Calculated properties

Crystal, Space group, Theory, Calculated band gap [eV]
Y₃ScO₆, #146, HSE06, 6.2